Crystal & Space group & System & Theory & Result & experiment \\
\hline
InTaS$_2$ (indium tantalum sulfide) & P6$_3$/mmc & - & r2SCAN & density 7.13 g/cm³; energy above competing phases -31 meV/atom; cohesive energy 5.07 eV/atom; states at Fermi level 0.35 per eV per atom & - \\
Ca$_3$MgSi$_2$ (calcium magnesium silicide) & P2$_1$/m & - & LAK & density 2.22 g/cm³ & - \\
TlCrSnS4 & P2/m & - & r²SCAN+rVV10 & density 5.01 g/cm³; energy above competing phases -10 meV/atom; cohesive energy 3.86 eV/atom & - \\
Cs$_3$BeI$_4$Br & I4/mcm & - & r2SCAN & density 4.10 g/cm³; energy above competing phases 29 meV/atom; cohesive energy 2.86 eV/atom & - \\
Sn$_5$Te$_4$ (tin telluride) & P-3m1 & - & r2SCAN & density 6.46 g/cm³; cohesive energy 2.95 eV/atom; states at Fermi level 0.354 per eV per atom & - \\
Ba$_2$UO$_2$F$_6$ & P-1 & - & r2SCAN & density 6.14 g/cm³; cohesive energy 5.72 eV/atom & - \\
Pd2Cu3Cd4In & R-3m & - & r2SCAN & density 9.84 g/cm³; energy above competing phases 60 meV/atom; cohesive energy 2.83 eV/atom; states at Fermi level 0.31 per eV per atom & - \\
Ba2AcN2I & Pc & - & r2SCAN & density 6.51 g/cm³; energy above competing phases 21 meV/atom; cohesive energy 4.32 eV/atom & - \\
Ca2Pd2Al & Immm & - & r2SCAN & density 4.89 g/cm³; energy above competing phases 12 meV/atom; cohesive energy 3.97 eV/atom; states at Fermi level 0.41 per eV per atom & - \\
maldonite (Au$_2$Bi) & - & - & r2SCAN & density 15.49 g/cm³; energy above competing phases 21 meV/atom; cohesive energy 3.02 eV/atom; states at Fermi level 0.21 per eV per atom & density 15.891 g/cm³ (maldonite, Cu2Mg type, 298 K, X-ray density) \\
WTeO$_6$ & R-3 & - & r2SCAN & density 6.95 g/cm³; energy above competing phases 22 meV/atom; cohesive energy 5.01 eV/atom & - \\
CsTaF$_6$ (cesium tantalum fluoride) & Iba2 & no spin & r2SCAN & density 4.34 g/cm³; cohesive energy 5.26 eV/atom & - \\
PbZrF$_6$ (lead zirconium fluoride) & P2/c & - & r²SCAN+rVV10 & density 6.41 g/cm³; energy above competing phases -7 meV/atom; cohesive energy 5.36 eV/atom & PbZrF6 (Cmme): density 5.9 g/cm³ \\
Tc4O11F6 & P-1 & - & r²SCAN+rVV10 & density 4.14 g/cm³; energy above competing phases 28 meV/atom; cohesive energy 4.69 eV/atom & - \\
Y-Zn compound YZn$_2$ & Fd-3m & - & PBEsol & density 6.65 g/cm³; states at Fermi level 0.61 per eV per atom & - \\
La3I & P-6m2 & - & r²SCAN+rVV10 & density 6.09 g/cm³; energy above competing phases 61 meV/atom; cohesive energy 4.12 eV/atom; states at Fermi level 0.61 per eV per atom & - \\
Li$_2$ZrCl$_6$ (lithium zirconium chloride) & R-3 & - & r²SCAN+D4 & density 2.56 g/cm³; energy above competing phases -18 meV/atom & Li2ZrCl6 (phase not stated): density 2.5 g/cm³ (298 K) \\
Sn$_5$SiO$_4$(PO$_4$)$_2$ & P2$_1$ & - & r²SCAN+rVV10 & density 4.85 g/cm³; energy above competing phases 42 meV/atom; cohesive energy 5.20 eV/atom & - \\
Cs2NiP2 & Cmcm & - & r2SCAN & density 4.26 g/cm³; energy above competing phases -44 meV/atom; cohesive energy 3.15 eV/atom & - \\
NaNiH$_2$ (sodium nickel hydride) & P4/mmm & - & r2SCAN & density 3.65 g/cm³; energy above competing phases 131 meV/atom; cohesive energy 2.69 eV/atom; states at Fermi level 0.19 per eV per atom & - \\
B2 TiRu & Pm-3m & - & r2SCAN & density 8.53 g/cm³; energy above competing phases -284 meV/atom; states at Fermi level 0.23 per eV per atom & - \\
Tl$_3$(CO$_3$)F & R3m & - & r²SCAN+rVV10 & density 8.25 g/cm³; energy above competing phases 43 meV/atom; cohesive energy 4.39 eV/atom & - \\
Pr$_3$Sc$_2$Ga$_3$O$_{12}$ garnet & - & - & r2SCAN & density 5.80 g/cm³; energy above competing phases -39 meV/atom & - \\
SrSnAs (strontium tin arsenide) & P4/nmm & - & r2SCAN & density 5.14 g/cm³; energy above competing phases -4 meV/atom; cohesive energy 3.53 eV/atom; states at Fermi level 0.29 per eV per atom & - \\
L-SbOF & Pnma & - & r²SCAN+D4 & density 5.30 g/cm³; energy above competing phases -9 meV/atom & - \\
Sn4As3I & R-3m & - & r²SCAN+rVV10 & density 6.43 g/cm³; cohesive energy 3.17 eV/atom; states at Fermi level 0.471 per eV per atom & - \\
AuBr$_2$Cl & I4/mcm & - & r²SCAN+rVV10 & density 5.50 g/cm³; energy above competing phases 40 meV/atom; cohesive energy 2.25 eV/atom & - \\
T′-La2PdO4 & I4/mmm & - & r2SCAN & density 7.16 g/cm³; energy above competing phases 43 meV/atom; cohesive energy 6.15 eV/atom; states at Fermi level 0.39 per eV per atom & density 7.177 g/cm³ (powder, X-ray) \\
Na$_3$SbO$_4$ & P2/c & - & r²SCAN+rVV10 & density 4.42 g/cm³; energy above competing phases -104 meV/atom; cohesive energy 4.07 eV/atom & - \\
RhTaO$_4$ (rhodium tantalum oxide) & P-42$_1$m & - & r²SCAN+rVV10 & density 8.67 g/cm³; energy above competing phases -18 meV/atom; cohesive energy 6.50 eV/atom & - \\
SrBePH & P3m1 & - & r2SCAN & density 3.49 g/cm³; energy above competing phases -80 meV/atom; cohesive energy 3.70 eV/atom & - \\
SnNbS$_2$ (tin niobium sulfide) & P-6m2 & - & r2SCAN & density 5.42 g/cm³; energy above competing phases 2 meV/atom; cohesive energy 4.88 eV/atom; states at Fermi level 0.29 per eV per atom & SnNbS2 (P63/mmc): density 5.51 g/cm³ (X-ray density, X-ray powder diffraction) \\